Simulation summary

crystal, symmetry, functional, total magnetic moment per atom [μ_B/atom]
CsAgNiF6, Imma, r2SCAN+U, 0.00